Simulation summary

DD-PBE0 on HSE06 geometries predicts that an antimony-on-hafnium substitution in HfZrO4 in #7 (polar orthorhombic phase, Hf and Zr in alternate (001) planes, charge -2, spin 1/2, about C1 symmetry, nucleus: Hf with 7 O at 2.01 to 2.22 Å, 3.44 Å from the atom with the most spin) (remark: hardly checked against measurements for such a metal; this charge is never the stable one; a lower, rearranged state exists; the isotropic part lacks core polarization) has an isotropic ¹⁷⁷Hf hyperfine coupling a of 14.2 MHz and an axial ¹⁷⁷Hf hyperfine coupling b (A∥ = a + 2b) of -0.75 MHz.